KCa(CO3)F (space group P-6m2); r²SCAN; largest coupling of a longitudinal thickness vibration 0.8 %; largest longitudinal piezoelectric strain coefficient 3.7 pC/N; largest longitudinal piezoelectric stress coefficient 0.27 C/m²; largest longitudinal piezoelectric voltage coefficient 46.1 mV m/N; hydrostatic piezoelectric coefficient 0.0 pC/N; largest piezoelectric shear coefficient 7.4 pC/N
proton-ordered ice Ic (dihydrogen monoxide); r²SCAN; largest coupling of a longitudinal thickness vibration 41.1 %; largest longitudinal piezoelectric strain coefficient 24.6 pC/N; largest longitudinal piezoelectric stress coefficient 0.48 C/m²; largest longitudinal piezoelectric voltage coefficient 821.0 mV m/N; hydrostatic piezoelectric coefficient 26.4 pC/N; largest piezoelectric shear coefficient 17.4 pC/N
NaSeO2F (space group Cc); r²SCAN; largest coupling of a longitudinal thickness vibration 10.2 %; largest longitudinal piezoelectric strain coefficient 19.0 pC/N; largest longitudinal piezoelectric stress coefficient 0.60 C/m²; largest longitudinal piezoelectric voltage coefficient 259.6 mV m/N; hydrostatic piezoelectric coefficient 11.8 pC/N; largest piezoelectric shear coefficient 22.4 pC/N
MoO<sub>3</sub> (molybdic oxide) (space group P31m, #157); r²SCAN; largest coupling of a longitudinal thickness vibration 53.2 %; largest longitudinal piezoelectric strain coefficient 45.4 pC/N; largest longitudinal piezoelectric stress coefficient 2.87 C/m²; largest transverse coefficient e31,f of a clamped film 4.29 C/m²; largest longitudinal piezoelectric voltage coefficient 212.7 mV m/N; largest harvesting figure e31,f²/ε 83.7 GPa